Relaxed structures from a DFT study of Ru substituting for Cu at the coincidence interface of Al-terminated θ-CuAl2(001) with Ta-terminated WC-type TaN(0001)

They can include metastable forms and reference structures, such as a clean host or a free molecule. Learned potentials proposed many of the starting structures, and made any amorphous part.

A slab (Al62Cu30N45RuTa60), relaxed in r2SCAN with the first 48 atoms held:
198
Lattice="6.0007 6.0007 0 -12.0015 6.0007 0 0 0 35.52" pbc="T T F"
N 1.68 2.054 13.746
N -9.531 5.256 13.701
N -1.928 5.659 13.749
N 5.671 6.046 13.747
N -4.745 6.469 13.737
N -7.523 7.259 13.728
N -5.535 9.249 13.729
N -1.137 2.862 13.8
N -3.934 3.651 13.75
N 3.668 4.057 13.757
N -6.737 4.447 13.77
N 0.883 4.844 13.791
N 2.879 6.842 13.792
N 0.071 7.654 13.776
N -2.721 8.462 13.771
Ta -2.366 4.076 15.233
Ta -5.137 4.861 15.187
Ta -7.973 5.676 15.172
Ta -0.339 6.023 15.22
Ta -10.721 6.429 15.155
Ta -3.154 6.846 15.186
Ta 1.687 8.048 15.224
Ta -8.712 8.436 15.191
Ta -3.969 9.682 15.174
Ta -6.727 10.421 15.196
Ta -1.525 1.22 15.271
Ta 0.488 3.234 15.269
Ta 2.478 5.23 15.32
Ta -5.948 7.657 15.251
Ta -1.124 8.832 15.311
Cu -6.841 4.748 17.242
Cu -3.059 8.53 17.239
Cu -9.945 7.494 17.337
Cu -5.804 11.642 17.342
Cu -2.603 2.602 17.419
Cu -0.912 4.29 17.423
Al -4.739 3.614 17.632
Al -9.335 5.018 17.601
Al -1.927 6.425 17.613
Al -4.758 6.456 17.589
Al 0.818 6.852 17.598
Al -8.035 9.699 17.561
Al -7.471 7.071 17.698
Al -5.394 9.16 17.7
Al -0.283 1.967 17.804
Al 1.44 4.119 17.8
Al 3.557 6.237 17.795
Al -1.16 8.836 18.72
Ta -1.534 1.257 6.513
Ta 0.467 3.257 6.513
Ta -2.331 4.054 6.514
Ta -5.13 4.853 6.507
Ta 2.467 5.257 6.514
Ta -7.932 5.655 6.5
Ta -0.331 6.055 6.515
Ta -10.735 6.458 6.503
Ta -3.13 6.854 6.507
Ta -5.932 7.655 6.5
Ta 1.669 8.055 6.515
Ta -8.735 8.458 6.504
Ta -1.13 8.854 6.508
Ta -3.931 9.655 6.5
Ta -6.734 10.458 6.504
N 1.665 2.059 7.98
N -1.133 2.856 7.989
N -3.932 3.654 7.987
N 3.665 4.059 7.981
N -6.732 4.454 7.979
N 0.867 4.856 7.99
N -9.534 5.257 7.973
N -1.931 5.655 7.987
N 5.665 6.059 7.98
N -4.732 6.455 7.978
N 2.867 6.856 7.99
N -7.534 7.257 7.973
N 0.069 7.655 7.988
N -2.731 8.455 7.979
N -5.534 9.258 7.973
Ta -1.528 1.251 9.416
Ta 0.472 3.252 9.415
Ta -2.326 4.05 9.414
Ta -5.126 4.849 9.405
Ta 2.473 5.251 9.417
Ta -7.927 5.65 9.396
Ta -0.326 6.05 9.416
Ta -10.729 6.452 9.399
Ta -3.126 6.85 9.405
Ta -5.927 7.651 9.397
Ta 1.674 8.05 9.416
Ta -8.729 8.452 9.401
Ta -1.125 8.849 9.409
Ta -3.927 9.65 9.396
Ta -6.729 10.452 9.401
N -9.531 5.253 10.846
N 1.667 2.058 10.859
N -1.131 2.853 10.879
N -3.93 3.651 10.87
N 3.667 4.057 10.863
N -6.73 4.449 10.861
N 0.871 4.853 10.88
N -1.928 5.653 10.87
N 5.666 6.056 10.86
N -4.731 6.454 10.858
N 2.87 6.853 10.88
N -7.53 7.255 10.851
N 0.07 7.653 10.875
N -2.726 8.454 10.861
N -5.532 9.254 10.851
Ta -1.529 1.252 12.337
Ta 0.471 3.251 12.336
Ta -2.327 4.05 12.325
Ta -5.129 4.849 12.311
Ta 2.473 5.251 12.34
Ta -7.926 5.649 12.295
Ta -0.324 6.051 12.329
Ta -10.731 6.453 12.293
Ta -3.126 6.853 12.31
Ta -5.928 7.652 12.303
Ta 1.673 8.048 12.33
Ta -8.728 8.453 12.305
Ta -1.126 8.85 12.333
Ta -3.925 9.65 12.295
Ta -6.73 10.452 12.306
Cu -3.784 1.954 19.338
Cu -9.161 8.388 19.335
Cu -6.72 10.835 19.303
Cu -0.317 5.463 19.352
Cu -6.31 5.259 19.458
Cu -3.558 8.012 19.466
Al -2.267 3.93 19.82
Al -10.602 6.277 19.904
Al -1.478 1.143 20.358
Al 0.547 3.161 20.384
Al -2.651 10.319 20.634
Al -5.508 3.152 20.729
Al 3.437 4.25 20.718
Al -4.245 5.955 20.707
Al 1.56 6.087 20.728
Al -7.395 7.194 20.674
Al -5.473 9.137 20.653
Al -1.47 7.225 20.763
Cu -6.383 11.234 21.632
Cu -3.435 2.186 21.679
Cu -0.541 5.108 21.706
Cu -9.491 8.065 21.681
Cu -6.46 5.176 21.843
Cu -3.497 8.178 21.882
Al 0.457 1.249 22.825
Al -1.467 3.12 22.898
Al 1.526 4.132 22.885
Al 3.499 6.1 22.853
Al -7.413 9.128 22.878
Al -4.359 4.175 22.959
Al -8.522 6.045 23.006
Al -2.55 6.116 22.975
Al 0.408 7.21 22.967
Al -1.503 9.162 23.02
Al -5.498 7.229 23.066
Al -4.488 10.147 23.06
Cu -3.52 2.062 24.051
Cu -9.501 8.099 24.108
Cu -6.503 11.29 24.06
Cu -0.525 5.144 24.165
Cu -6.378 5.164 24.236
Cu -3.586 8.165 24.485
Cu -6.007 9.12 24.988
Al -10.306 5.976 25.137
Al -1.369 7.28 25.138
Al -1.474 1.217 25.225
Al 0.448 3.07 25.159
Al 3.518 4.128 25.197
Al -4.018 5.655 25.181
Al 1.561 5.966 25.228
Al -5.356 3.181 25.37
Cu -2.252 3.704 25.377
Al -7.465 7.092 25.385
Al -8.02 4.015 25.606
Cu -3.583 1.87 26.487
Al -5.075 7.588 26.635
Cu -9.494 8.007 26.636
Cu -4.202 9.819 26.601
Cu -6.268 11.361 26.585
Al -0.815 5.127 26.727
Ru -5.975 5.277 26.95
Al 0.018 1.786 27.536
Al 1.678 4.11 27.454
Al 3.61 5.944 27.513
Al -7.189 9.307 27.462
Al -1.419 7.574 27.765
Al -3.422 5.607 27.902
Al -10.188 5.846 27.913
Al -2.178 3.155 27.999
Al -4.944 3.296 28.035
Al 1.026 6.603 27.996
Al -7.806 6.877 28.11
Al -7.935 4.235 28.27
Al -3.682 8.423 28.811
Al -5.565 6.74 29.247

A slab (Al62Cu30N45RuTa60), relaxed in r2SCAN with the first 48 atoms held:
198
Lattice="6.0007 6.0007 0 -12.0015 6.0007 0 0 0 35.52" pbc="T T F"
N 1.68 2.054 13.746
N -9.531 5.256 13.701
N -1.928 5.659 13.749
N 5.671 6.046 13.747
N -4.745 6.469 13.737
N -7.523 7.259 13.728
N -5.535 9.249 13.729
N -1.137 2.862 13.8
N -3.934 3.651 13.75
N 3.668 4.057 13.757
N -6.737 4.447 13.77
N 0.883 4.844 13.791
N 2.879 6.842 13.792
N 0.071 7.654 13.776
N -2.721 8.462 13.771
Ta -2.366 4.076 15.233
Ta -5.137 4.861 15.187
Ta -7.973 5.676 15.172
Ta -0.339 6.023 15.22
Ta -10.721 6.429 15.155
Ta -3.154 6.846 15.186
Ta 1.687 8.048 15.224
Ta -8.712 8.436 15.191
Ta -3.969 9.682 15.174
Ta -6.727 10.421 15.196
Ta -1.525 1.22 15.271
Ta 0.488 3.234 15.269
Ta 2.478 5.23 15.32
Ta -5.948 7.657 15.251
Ta -1.124 8.832 15.311
Cu -6.841 4.748 17.242
Cu -3.059 8.53 17.239
Cu -9.945 7.494 17.337
Cu -5.804 11.642 17.342
Cu -2.603 2.602 17.419
Cu -0.912 4.29 17.423
Al -4.739 3.614 17.632
Al -9.335 5.018 17.601
Al -1.927 6.425 17.613
Al -4.758 6.456 17.589
Al 0.818 6.852 17.598
Al -8.035 9.699 17.561
Al -7.471 7.071 17.698
Al -5.394 9.16 17.7
Al -0.283 1.967 17.804
Al 1.44 4.119 17.8
Al 3.557 6.237 17.795
Al -1.16 8.836 18.72
Ta -1.534 1.257 6.513
Ta 0.467 3.257 6.513
Ta -2.331 4.054 6.514
Ta -5.13 4.853 6.507
Ta 2.467 5.257 6.514
Ta -7.932 5.655 6.5
Ta -0.331 6.055 6.515
Ta -10.735 6.457 6.503
Ta -3.13 6.854 6.507
Ta -5.932 7.655 6.5
Ta 1.67 8.055 6.515
Ta -8.734 8.458 6.504
Ta -1.129 8.854 6.508
Ta -3.931 9.655 6.5
Ta -6.734 10.458 6.504
N 1.665 2.059 7.98
N -1.133 2.856 7.989
N -3.932 3.654 7.987
N 3.666 4.059 7.981
N -6.732 4.454 7.979
N 0.868 4.856 7.99
N -9.534 5.257 7.973
N -1.931 5.655 7.987
N 5.665 6.059 7.98
N -4.732 6.455 7.978
N 2.868 6.856 7.99
N -7.534 7.257 7.973
N 0.069 7.655 7.988
N -2.731 8.455 7.979
N -5.534 9.258 7.973
Ta -1.528 1.251 9.416
Ta 0.472 3.252 9.415
Ta -2.326 4.05 9.414
Ta -5.126 4.849 9.405
Ta 2.473 5.251 9.417
Ta -7.927 5.65 9.396
Ta -0.326 6.05 9.416
Ta -10.729 6.452 9.399
Ta -3.125 6.85 9.405
Ta -5.927 7.651 9.397
Ta 1.674 8.05 9.416
Ta -8.729 8.452 9.401
Ta -1.125 8.849 9.409
Ta -3.927 9.65 9.396
Ta -6.729 10.452 9.401
N -9.531 5.253 10.846
N 1.668 2.058 10.859
N -1.13 2.853 10.879
N -3.93 3.651 10.87
N 3.667 4.057 10.863
N -6.73 4.449 10.861
N 0.871 4.853 10.88
N -1.928 5.653 10.87
N 5.666 6.056 10.86
N -4.731 6.454 10.858
N 2.871 6.853 10.88
N -7.53 7.255 10.851
N 0.07 7.653 10.875
N -2.726 8.454 10.861
N -5.531 9.254 10.851
Ta -1.529 1.252 12.337
Ta 0.471 3.251 12.336
Ta -2.327 4.05 12.325
Ta -5.129 4.849 12.31
Ta 2.473 5.251 12.34
Ta -7.926 5.649 12.295
Ta -0.324 6.051 12.329
Ta -10.73 6.453 12.293
Ta -3.126 6.852 12.31
Ta -5.928 7.652 12.303
Ta 1.673 8.048 12.329
Ta -8.728 8.453 12.305
Ta -1.126 8.85 12.333
Ta -3.925 9.65 12.295
Ta -6.73 10.452 12.305
Cu -3.775 1.97 19.349
Cu -9.15 8.394 19.319
Cu -6.728 10.852 19.305
Cu -6.302 5.258 19.44
Cu -0.317 5.448 19.379
Cu -3.549 8.012 19.459
Al -2.287 3.95 19.836
Al -10.617 6.297 19.899
Al -1.5 1.16 20.37
Al 0.536 3.18 20.4
Al -7.393 7.2 20.644
Al -5.471 9.162 20.629
Al -2.659 10.33 20.608
Al -5.518 3.132 20.724
Al 3.376 4.314 20.665
Al -4.226 5.954 20.669
Al 1.535 6.141 20.761
Al -1.465 7.203 20.775
Cu -9.517 8.085 21.644
Cu -6.425 11.245 21.639
Cu -3.433 2.222 21.724
Cu -0.539 5.125 21.769
Cu -6.496 5.176 21.811
Cu -3.503 8.173 21.847
Al 0.45 1.244 22.827
Al -4.383 4.25 22.847
Al -7.485 9.168 22.782
Al 1.558 4.186 22.891
Al -8.589 6.054 22.932
Al 3.481 6.175 22.885
Al -5.57 7.243 22.933
Al -1.466 9.109 22.948
Al -1.434 3.159 22.989
Al -2.544 6.135 23.042
Al 0.457 7.192 23.03
Al -4.511 10.178 23.049
Cu -3.526 2.269 24.129
Cu -9.495 8.122 24.074
Cu -6.53 11.261 24.09
Cu -6.343 5.103 24.201
Cu -0.457 5.206 24.268
Cu -3.566 8.195 24.308
Cu -6.099 8.925 24.764
Al 0.603 3.131 25.186
Al 3.545 4.153 25.223
Al -8.433 4.251 25.205
Al -10.466 6.111 25.202
Al -1.477 1.229 25.259
Al -7.61 7.027 25.337
Al 1.632 6.082 25.359
Al -4.121 4.609 25.491
Al -0.012 8.665 25.467
Cu -1.851 3.665 25.614
Al -2.047 6.692 25.594
Al -4.923 7.154 26.118
Cu -3.663 2.21 26.497
Cu -6.372 5.18 26.604
Ru -4.399 9.668 26.597
Cu -6.432 11.402 26.648
Cu -9.438 8.045 26.699
Al -0.413 4.991 27.097
Al -6.807 9.029 27.29
Al 2.121 4.275 27.511
Al 0.161 1.976 27.569
Al 3.795 6.455 27.824
Al -2.977 5.555 27.914
Al -10.25 5.807 27.878
Al -2.179 10.079 27.855
Al -1.168 7.583 28.041
Al -5.105 3.536 28.093
Al -2.149 3.13 28.244
Al -7.819 6.765 28.16
Al 1.269 6.772 28.154
Al -3.828 8.086 28.404
Al -5.467 6.027 28.91

A slab (Al62Cu30N45RuTa60), relaxed in r2SCAN with the first 48 atoms held:
198
Lattice="6.0007 6.0007 0 -12.0015 6.0007 0 0 0 35.52" pbc="T T F"
N 1.68 2.054 13.746
N -9.531 5.256 13.701
N -1.928 5.659 13.749
N 5.671 6.046 13.747
N -4.745 6.469 13.737
N -7.523 7.259 13.728
N -5.535 9.249 13.729
N -1.137 2.862 13.8
N -3.934 3.651 13.75
N 3.668 4.057 13.757
N -6.737 4.447 13.77
N 0.883 4.844 13.791
N 2.879 6.842 13.792
N 0.071 7.654 13.776
N -2.721 8.462 13.771
Ta -2.366 4.076 15.233
Ta -5.137 4.861 15.187
Ta -7.973 5.676 15.172
Ta -0.339 6.023 15.22
Ta -10.721 6.429 15.155
Ta -3.154 6.846 15.186
Ta 1.687 8.048 15.224
Ta -8.712 8.436 15.191
Ta -3.969 9.682 15.174
Ta -6.727 10.421 15.196
Ta -1.525 1.22 15.271
Ta 0.488 3.234 15.269
Ta 2.478 5.23 15.32
Ta -5.948 7.657 15.251
Ta -1.124 8.832 15.311
Cu -6.841 4.748 17.242
Cu -3.059 8.53 17.239
Cu -9.945 7.494 17.337
Cu -5.804 11.642 17.342
Cu -2.603 2.602 17.419
Cu -0.912 4.29 17.423
Al -4.739 3.614 17.632
Al -9.335 5.018 17.601
Al -1.927 6.425 17.613
Al -4.758 6.456 17.589
Al 0.818 6.852 17.598
Al -8.035 9.699 17.561
Al -7.471 7.071 17.698
Al -5.394 9.16 17.7
Al -0.283 1.967 17.804
Al 1.44 4.119 17.8
Al 3.557 6.237 17.795
Al -1.16 8.836 18.72
Ta -1.534 1.257 6.513
Ta 0.467 3.257 6.513
Ta -2.331 4.054 6.514
Ta -5.13 4.853 6.507
Ta 2.467 5.257 6.514
Ta -7.932 5.655 6.5
Ta -0.331 6.055 6.515
Ta -10.735 6.458 6.503
Ta -3.13 6.854 6.507
Ta -5.932 7.655 6.5
Ta 1.669 8.055 6.515
Ta -8.734 8.458 6.504
Ta -1.129 8.854 6.508
Ta -3.931 9.655 6.5
Ta -6.734 10.458 6.504
N 1.665 2.059 7.98
N -1.133 2.856 7.989
N -3.932 3.654 7.987
N 3.665 4.059 7.981
N -6.732 4.454 7.979
N 0.868 4.856 7.99
N -9.534 5.257 7.973
N -1.931 5.655 7.987
N 5.665 6.059 7.98
N -4.732 6.455 7.978
N 2.868 6.856 7.99
N -7.534 7.258 7.973
N 0.069 7.655 7.988
N -2.731 8.455 7.979
N -5.534 9.258 7.973
Ta -1.528 1.251 9.416
Ta 0.472 3.252 9.415
Ta -2.326 4.05 9.414
Ta -5.126 4.849 9.405
Ta 2.473 5.251 9.417
Ta -7.927 5.65 9.396
Ta -0.326 6.05 9.416
Ta -10.729 6.452 9.399
Ta -3.126 6.85 9.405
Ta -5.927 7.65 9.397
Ta 1.674 8.05 9.416
Ta -8.729 8.452 9.401
Ta -1.125 8.849 9.409
Ta -3.926 9.65 9.396
Ta -6.729 10.452 9.401
N -9.531 5.253 10.846
N 1.668 2.058 10.859
N -1.13 2.853 10.879
N -3.93 3.651 10.87
N 3.667 4.057 10.863
N -6.73 4.449 10.861
N 0.871 4.853 10.88
N -1.928 5.653 10.87
N 5.666 6.056 10.86
N -4.731 6.454 10.858
N 2.87 6.853 10.88
N -7.53 7.255 10.851
N 0.071 7.653 10.875
N -2.726 8.454 10.861
N -5.532 9.254 10.851
Ta -1.529 1.252 12.337
Ta 0.471 3.251 12.336
Ta -2.327 4.05 12.325
Ta -5.129 4.849 12.311
Ta 2.473 5.251 12.34
Ta -7.926 5.649 12.295
Ta -0.324 6.051 12.329
Ta -10.73 6.453 12.293
Ta -3.126 6.853 12.31
Ta -5.928 7.652 12.303
Ta 1.673 8.048 12.33
Ta -8.728 8.453 12.305
Ta -1.126 8.85 12.333
Ta -3.925 9.65 12.295
Ta -6.73 10.452 12.306
Cu -3.782 1.974 19.347
Cu -9.151 8.405 19.315
Cu -6.726 10.841 19.32
Cu -0.318 5.456 19.36
Cu -6.336 5.276 19.45
Cu -3.563 8.017 19.459
Al -2.299 3.97 19.821
Al -10.643 6.323 19.855
Al -1.506 1.16 20.372
Al 0.522 3.189 20.388
Al -8.694 4.375 20.621
Al -5.533 3.149 20.721
Al 3.393 4.287 20.703
Al -4.247 5.946 20.676
Al 1.527 6.133 20.75
Al -7.414 7.218 20.664
Al -1.454 7.216 20.749
Al -5.474 9.158 20.665
Cu -9.536 8.094 21.634
Cu -3.469 2.209 21.708
Cu -0.549 5.145 21.745
Cu -6.424 11.244 21.666
Cu -6.516 5.199 21.827
Cu -3.489 8.205 21.84
Al 0.457 1.247 22.824
Al -1.472 3.139 22.92
Al -4.439 4.238 22.88
Al 1.523 4.2 22.851
Al -2.561 6.112 22.933
Al 3.465 6.162 22.874
Al -5.548 7.281 22.921
Al -7.436 9.18 22.916
Al -8.575 6.117 23.008
Al -1.504 9.208 22.952
Al 0.383 7.247 23.058
Al -4.489 10.202 23.095
Cu -3.545 2.218 24.101
Cu -9.495 8.175 24.058
Cu -6.52 11.266 24.105
Cu -6.484 5.165 24.247
Cu -0.528 5.181 24.218
Cu -3.416 8.168 24.28
Al 0.517 3.106 25.079
Al -1.577 1.19 25.23
Al 3.5 4.222 25.19
Cu -5.735 9.166 25.242
Al 1.536 6.043 25.295
Al -10.573 6.268 25.38
Al -7.564 7.331 25.365
Al -2.749 10.341 25.414
Al -4.427 4.17 25.535
Al -4.985 6.768 25.513
Al -0.759 8.546 25.527
Cu -1.95 3.586 25.554
Al -2.377 6.15 25.581
Cu -3.77 2.035 26.511
Cu -6.562 5.2 26.644
Cu 5.43 5.453 26.638
Cu -9.564 8.225 26.603
Al -0.467 4.873 26.997
Ru -3.379 8.077 26.965
Al -4.638 10.241 27.432
Al 0.025 2.027 27.478
Al 2.015 4.326 27.561
Al -7.479 9.389 27.585
Al -8.694 6.259 27.667
Al 3.742 6.575 27.929
Al -5.367 3.336 27.992
Al -3.919 5.708 27.957
Al -1.38 7.169 27.997
Al -5.72 7.627 27.964
Al -2.457 3.396 28.087
Al 1.123 6.674 28.213
Al -2.07 9.789 28.195
Al -6.411 5.441 29.295

A slab (Al62Cu31N45Ta60), relaxed in r2SCAN with the first 48 atoms held:
198
Lattice="6.0007 6.0007 0 -12.0015 6.0007 0 0 0 35.52" pbc="T T F"
N 1.68 2.054 13.746
N -9.531 5.256 13.701
N -1.928 5.659 13.749
N 5.671 6.046 13.747
N -4.745 6.469 13.737
N -7.523 7.259 13.728
N -5.535 9.249 13.729
N -1.137 2.862 13.8
N -3.934 3.651 13.75
N 3.668 4.057 13.757
N -6.737 4.447 13.77
N 0.883 4.844 13.791
N 2.879 6.842 13.792
N 0.071 7.654 13.776
N -2.721 8.462 13.771
Ta -2.366 4.076 15.233
Ta -5.137 4.861 15.187
Ta -7.973 5.676 15.172
Ta -0.339 6.023 15.22
Ta -10.721 6.429 15.155
Ta -3.154 6.846 15.186
Ta 1.687 8.048 15.224
Ta -8.712 8.436 15.191
Ta -3.969 9.682 15.174
Ta -6.727 10.421 15.196
Ta -1.525 1.22 15.271
Ta 0.488 3.234 15.269
Ta 2.478 5.23 15.32
Ta -5.948 7.657 15.251
Ta -1.124 8.832 15.311
Cu -6.841 4.748 17.242
Cu -3.059 8.53 17.239
Cu -9.945 7.494 17.337
Cu -5.804 11.642 17.342
Cu -2.603 2.602 17.419
Cu -0.912 4.29 17.423
Al -4.739 3.614 17.632
Al -9.335 5.018 17.601
Al -1.927 6.425 17.613
Al -4.758 6.456 17.589
Al 0.818 6.852 17.598
Al -8.035 9.699 17.561
Al -7.471 7.071 17.698
Al -5.394 9.16 17.7
Al -0.283 1.967 17.804
Al 1.44 4.119 17.8
Al 3.557 6.237 17.795
Al -1.16 8.836 18.72
Ta -1.534 1.257 6.513
Ta 0.467 3.257 6.513
Ta -2.331 4.054 6.514
Ta -5.13 4.853 6.507
Ta 2.467 5.257 6.514
Ta -7.932 5.655 6.5
Ta -0.331 6.055 6.515
Ta -10.735 6.457 6.503
Ta -3.13 6.854 6.507
Ta -5.932 7.655 6.5
Ta 1.67 8.055 6.515
Ta -8.734 8.458 6.504
Ta -1.129 8.854 6.508
Ta -3.931 9.655 6.5
Ta -6.734 10.458 6.504
N 1.665 2.059 7.98
N -1.133 2.856 7.989
N -3.932 3.654 7.987
N 3.666 4.059 7.981
N -6.732 4.454 7.979
N 0.868 4.856 7.99
N -9.534 5.257 7.973
N -1.931 5.655 7.987
N 5.665 6.059 7.98
N -4.732 6.455 7.978
N 2.868 6.856 7.99
N -7.534 7.257 7.973
N 0.069 7.655 7.988
N -2.731 8.455 7.979
N -5.534 9.258 7.974
Ta -1.528 1.251 9.416
Ta 0.472 3.252 9.415
Ta -2.326 4.05 9.414
Ta -5.126 4.849 9.405
Ta 2.473 5.251 9.417
Ta -7.927 5.65 9.396
Ta -0.326 6.05 9.416
Ta -10.729 6.452 9.399
Ta -3.125 6.85 9.405
Ta -5.927 7.651 9.397
Ta 1.674 8.05 9.416
Ta -8.729 8.452 9.401
Ta -1.125 8.849 9.409
Ta -3.927 9.65 9.396
Ta -6.729 10.452 9.401
N -9.531 5.253 10.847
N 1.668 2.058 10.859
N -1.13 2.853 10.879
N -3.93 3.651 10.87
N 3.667 4.057 10.863
N -6.73 4.449 10.861
N 0.871 4.853 10.88
N -1.928 5.653 10.87
N 5.666 6.056 10.86
N -4.731 6.454 10.858
N 2.871 6.853 10.88
N -7.53 7.255 10.851
N 0.071 7.653 10.875
N -2.726 8.454 10.862
N -5.531 9.254 10.851
Ta -1.529 1.252 12.337
Ta 0.471 3.251 12.337
Ta -2.327 4.05 12.325
Ta -5.129 4.849 12.311
Ta 2.473 5.251 12.34
Ta -7.926 5.649 12.295
Ta -0.324 6.051 12.329
Ta -10.73 6.453 12.293
Ta -3.126 6.852 12.31
Ta -5.928 7.652 12.303
Ta 1.673 8.048 12.329
Ta -8.728 8.453 12.305
Ta -1.126 8.85 12.333
Ta -3.925 9.65 12.295
Ta -6.73 10.452 12.306
Cu -3.785 1.997 19.342
Cu -9.143 8.377 19.31
Cu -6.725 10.834 19.299
Cu -0.356 5.455 19.364
Cu -6.319 5.274 19.459
Cu -3.55 8.026 19.474
Al -2.319 3.977 19.882
Al -10.627 6.291 19.867
Al -1.51 1.167 20.363
Al 0.512 3.175 20.384
Al -8.655 4.348 20.649
Al -5.53 3.171 20.737
Al 3.372 4.287 20.65
Al -4.258 5.995 20.72
Al 1.539 6.11 20.677
Al -7.39 7.202 20.671
Al -5.457 9.156 20.653
Al -1.472 7.23 20.771
Cu -9.535 8.065 21.62
Cu -6.431 11.238 21.612
Cu -3.476 2.203 21.707
Cu -0.557 5.143 21.748
Cu -6.487 5.196 21.864
Cu -3.486 8.217 21.888
Al 0.412 1.255 22.767
Al 1.506 4.166 22.84
Al 3.447 6.151 22.835
Al -7.471 9.152 22.801
Al -1.497 3.156 22.918
Al -4.386 4.263 22.904
Al 0.439 7.179 22.916
Al -8.572 6.072 22.988
Al -2.541 6.183 23.027
Al -5.527 7.292 23.018
Al -1.455 9.151 23.042
Al -4.505 10.178 23.108
Cu -9.536 8.123 24.031
Cu -6.553 11.28 24.017
Cu -3.59 2.206 24.104
Cu -6.363 5.215 24.284
Cu -0.534 5.202 24.259
Cu -3.492 8.209 24.439
Cu -6.063 9.053 24.954
Al 0.475 3.037 25.058
Al 3.517 4.111 25.137
Al -1.573 1.153 25.22
Al -8.459 4.332 25.3
Al 1.636 5.922 25.266
Al -10.54 6.138 25.269
Al -7.667 7.137 25.375
Al -0.273 7.985 25.401
Cu -1.997 3.592 25.532
Al -4.44 4.197 25.608
Al -2.467 6.174 25.727
Al -5.058 6.909 25.81
Cu -3.748 1.968 26.482
Cu -6.513 11.247 26.522
Cu -9.603 8.063 26.608
Cu -6.557 5.129 26.76
Al -4.601 9.74 26.92
Al -0.438 4.809 26.962
Al -7.376 9.139 27.441
Al 0.066 1.878 27.454
Al 2.086 4.213 27.494
Al -8.83 6.004 27.628
Cu -3.611 7.619 27.707
Al 3.808 6.416 27.826
Al -5.518 3.108 27.914
Al -1.329 7.063 27.989
Al -2.359 3.201 28.097
Al 1.204 6.553 28.172
Al -2.23 9.548 28.185
Al -4.038 5.32 28.303
Al -5.971 7.226 28.374
Al -6.577 5 29.495
